PbCuSr [I4_1md, No. 109] by r²SCAN+SOC -> formation energy -0.4 eV/atom
SnMgCd [P4/nmm, No. 129] by optB86b-vdW (remark: doubtful: it includes the strain energy of another functional's geometry) -> formation energy -0.1 eV/atom
AgScS2 [P3m1, No. 156] by PET-MAD-S 1.6 (machine-learned potential) -> formation energy -1.5 eV/atom
Na2RbCsS2 [P4mm, No. 99] by r²SCAN+D3(BJ) -> formation energy -1.4 eV/atom
Mg2Cd4STe5 [P3m1, No. 156] by r²SCAN+D3(BJ)-ATM -> formation energy -0.8 eV/atom
Zr2PtSi2 [P4/mbm] by r²SCAN -> formation energy -1.1 eV/atom
Sn6SiO8 [F-43m, No. 216] by rVV10 -> formation energy -1.7 eV/atom
Ti3C2P [P6_3/mmc, No. 194] by r²SCAN -> formation energy -1.1 eV/atom